Simulation summary

We ran DFT (r2SCAN) on In$_{Mg}$ in orthorhombic ordered Mg$_{0.25}$Zn$_{0.75}$S (Pmm2) (1/4 substitution) and found that its net spin moment of the cell is 0.924 μB and its largest spin moment on one atom is 0.248 μB.
We ran r2SCAN+rVV10 on Ca substituting for Ag in AgNCO (P21/m) (1 in 8) and found that its net spin moment of the cell is 1 μB and its largest spin moment on one atom is 0.241 μB.